DFT results

Compound	Space group	Functional	Density [g/cm³]	Energy above competing phases [meV/atom]	Cohesive energy [eV/atom]
ZnMg2As2	P3m1	r2SCAN+rVV10	4.42	5	2.89
ZnAg2GeSe2S2	Pmn21	r²SCAN	5.16	14	3.18